r2SCAN+rVV10 run on cubic Co2MnGa(110)/cubic Al(110) interface finished: work of separation = 3.58 J/m², shortest distance across = 2.37 Å, contact potential = 0.599 eV
r2SCAN+rVV10 with HSE06 band edges run on bilayer with PtTeSe on top of WSe2 (remark: this method failed a lab check: barrier for holes) finished: hole barrier from the lower sheet into the upper = 0.329 eV
r2SCAN+rVV10 with HSE06 band edges run on rhombohedral Ge4As2Te7(0001) with an orthorhombic PdSi(011) overlayer (remark: this method failed a lab check: a barrier's change between two metals on one substrate) finished: hole barrier = 0.103 eV
r2SCAN run on D03 Fe3Ga, (331)-oriented surface finished: work function = 4.32 eV
r2SCAN+rVV10 run on cubic CaF2(110)/monoclinic LaTaO4(001) interface, coincidence cell 2 finished: work of separation = 1.43 J/m², shortest distance across = 2.14 Å, interface dipole = -0.668 eV
r2SCAN+rVV10 run on hexagonal Re(0001)/SiO2(100) (P41212) interface, coincidence cell 4 finished: shortest distance across = 2.01 Å
r2SCAN+rVV10 with HSE06 band edges run on P-3m1 MgCl2(0001) on Fm-3m Mg2Sn(111) finished: valence offset (film less substrate) = -6.17 eV, conduction offset (film less substrate) = 0.789 eV
r2SCAN+rVV10 run on HgGa4Sb4Te (space group #160), (11-23)-oriented surface finished: surface energy = 0.64 J/m2
r2SCAN with HSE06 band edges run on WSi2 contact to CdSe(0001) (remark: this method failed a lab check: a barrier's change between two contacts on one III–V crystal; this method failed a lab check: a barrier's change between two nitrides or other such compounds on Si or Ge) finished: electron barrier = -0.462 eV, hole barrier = 1.88 eV
r2SCAN+rVV10 run on tetragonal SrGa4(112)/cubic Ag(100) interface finished: work of separation = 1.58 J/m², shortest distance across = 2.59 Å, contact potential = -0.487 eV
r2SCAN+rVV10 with HSE06 band edges run on Fm-3m Ag(100) on Pnma CaSc2O4(001) (remark: this method failed a lab check: a barrier's change between two metals on one substrate) finished: electron barrier = 1.86 eV, hole barrier = 3.34 eV
r2SCAN+rVV10 run on orthorhombic Ca3SiO(100)/cubic CaF2(110) interface finished: work of separation = 1.14 J/m², shortest distance across = 2.21 Å, interface dipole = 0.831 eV
r2SCAN run on Co2FeGa (space group Fm-3m), (110) surface finished: surface energy = 2.23 J/m2
r2SCAN+rVV10 run on CuPd(110) on W2C(111) (ζ-Fe2N structure) finished: work of separation = 3.42 J/m², work of adhesion (at most twice the metal's surface energy) = 3.42 J/m², contact angle = 41.1 degrees, spacing = 1.69 Å
r2SCAN+rVV10 run on Fm-3m Al(100) on I23 Bi12SiO20(110), fit 2 finished: shortest distance across = 1.75 Å, interface dipole = 0.608 eV
r2SCAN+rVV10 with HSE06 band edges run on Pm-3m NbIr3(110) on Pnma LaScO3(100) (remark: this method failed a lab check: a barrier's change between two metals on one substrate) finished: electron barrier = 2.24 eV, hole barrier = 3.60 eV
r2SCAN+rVV10 with HSE06 band edges run on orthorhombic Rh2S3(100) with a monoclinic Ga2O3(100) overlayer finished: valence offset (film less substrate) = -2.90 eV, conduction offset (film less substrate) = 0.125 eV
r2SCAN+rVV10 with HSE06 band edges run on bilayer with SnSe2 on top of BiBrTe finished: electron barrier from the lower sheet into the upper = -0.500 eV
r2SCAN+rVV10 run on bilayer with BN on top of HfS2 finished: binding energy = 15.4 meV/Å², spacing = 3.40 Å, interface dipole = -0.144 eV
r2SCAN+rVV10 run on rhombohedral Bi2Te3(0001)/tetragonal BiOF(001) interface finished: work of separation = 0.301 J/m², shortest distance across = 3.36 Å, interface dipole = -0.174 eV
r2SCAN+rVV10 run on orthorhombic W2C(010)/cubic Si(110) interface (remark: this method failed a lab check: work of separation) finished: work of separation = 3.80 J/m²
r2SCAN+rVV10 with HSE06 band edges run on single-layer α-In2Se3 (tetrahedral In down) contacted by Cr(100) (remark: the sheet didn't stay whole; this method failed a lab check: a barrier's change between two contacts, against spectra) finished: electron barrier = 0.286 eV, hole barrier = 1.25 eV
r2SCAN+rVV10 run on tetragonal Ti5Si4(001)/cubic Si(111) interface finished: shortest distance across = 2.37 Å, interface dipole = -1.08 eV
r2SCAN run on KCaAl2F9 (space group #20), (010)-oriented surface finished: surface energy = 1.70 J/m2